Calculated properties

## Y3ScCu4 (P4/mmm, #123)
r2SCAN meta-GGA results
CIE L*: 70
CIE 1976 a* coordinate: 1
CIELAB b*: 8
CIELAB chroma: 8

## NaLi3Ge2 (Pnma)
r2SCAN meta-GGA results
CIE L*: 69
CIE 1976 a* coordinate: 7
CIELAB b*: 24
CIELAB chroma: 25